DFT results

Zr4AlN2 (Cmcm, No. 63) by DFT (LDA) -> density of states within about 0.4 eV of the Fermi level 0.418 states/eV per atom
FePt2Ni9 (P4/mmm, No. 123) by BEEF-vdW -> density of states within about 0.4 eV of the Fermi level 1.227 states/eV per atom, spin polarisation near the Fermi level -55.48 %, largest spin moment on one atom 2.887 μB
La2Pd3AuP4 (C222), As substituting for P (site 2 of 3), 1 in 12 by DFT-PBEsol -> density of states within about 0.4 eV of the Fermi level 0.344 states/eV per atom
In5Te6 (C2/m, No. 12), neutral C interstitial, 33-atom simulation cell by DFT-r2SCAN -> density of states within about 0.4 eV of the Fermi level 0.256 states/eV per atom
MnFe2Pd4Ni5 (P4/mmm, No. 123) by TM -> density of states within about 0.4 eV of the Fermi level 0.740 states/eV per atom, spin polarisation near the Fermi level -48.89 %, largest spin moment on one atom 3.408 μB
NbW2S5Te (Cm), As substituting for S (site 2 of 5), 20% As by DFT-r2SCAN -> density of states within about 0.4 eV of the Fermi level 0.483 states/eV per atom
Sc3GaN (Pm-3m, No. 221), neutral Ga antisite on the N site, 35-atom simulation cell by BEEF-vdW -> density of states within about 0.4 eV of the Fermi level 0.423 states/eV per atom
Mn2FeCoN4 (I-4, No. 82), Ni-for-Mn substitution (site 1 of 2), site fraction 1/8 by HISS -> density of states within about 0.4 eV of the Fermi level 0.306 states/eV per atom
Fe3Ge (Pm-3m, No. 221), In-for-Ge substitution, site fraction 1/8 by DFT-r2SCAN -> density of states within about 0.4 eV of the Fermi level 0.481 states/eV per atom, spin polarisation near the Fermi level -6.63 %, net spin moment of the cell 59.71 μB, largest spin moment on one atom 2.596 μB
Mg2Ni3P (P6_3/mmc, No. 194) by DFT-PBEsol -> density of states within about 0.4 eV of the Fermi level 0.504 states/eV per atom
Ag4AuSnSb2 (P-4m2) by r2SCAN+rVV10 -> density of states within about 0.4 eV of the Fermi level 0.332 states/eV per atom
MgScNi (P4/mmm, No. 123), neutral Sc-site vacancy, 24-atom simulation cell by DFT-r2SCAN -> density of states within about 0.4 eV of the Fermi level 0.595 states/eV per atom